First-principles data

low-density a-InGaZnO4 model with ρ = 5.24 g·cm⁻³, Zn atom (neighbours O at 1.88, 1.88 and 2.07 Å; H at 1.64 Å; nearest metal Zn at 2.78 Å; 1.64 Å from the defect) at an O vacancy holding two H (charge +1; as two H on metals; the missing O was bonded to 2 Ga and 2 Zn; nearest metals Ga at 1.8 Å, Zn at 2.1 Å, Ga at 2.7 Å, Zn at 3.0 Å and Zn at 3.6 Å) by LAK on r²SCAN geometries (remark: a learned potential made the glass; the structure isn't a minimum in HSE06; this form is never the stable one in HSE06) => atomic s spin population ρs in the PAW sphere -0.011 electrons, on-site p spin magnetisation within the PAW radius 0.027 electrons, net spin of d character in the atom's projector augmented-wave sphere 0.102 electrons